Ge, V_Ge–Sb_Ge complex, at the measured lattice, charge 0, spin 1/2, about Cs symmetry, nucleus: Ge with 4 Ge at 2.45 to 2.47 Å, 4.09 Å from the atom with the most spin by PBEsol on HSE06 geometries (remark: another electronic state than HSE06's; the isotropic part lacks core polarization) -> a_iso(⁷³Ge) -0.34 MHz, ⁷³Ge anisotropic hf coupling A_aniso (A∥ = A_iso + 2A_aniso) 0.07 MHz
tetragonal GeO2, V_O–Ga_Ge complex, charge 0, spin 1/2, about Cs symmetry, nucleus: Ge with 6 O at 1.88 to 1.90 Å, 3.41 Å from the atom with the most spin by r2SCAN on HSE06 geometries (remark: this charge is never the stable one; the isotropic part lacks core polarization) -> a_iso(⁷³Ge) -43.4 MHz, ⁷³Ge anisotropic hf coupling A_aniso (A∥ = A_iso + 2A_aniso) -1.18 MHz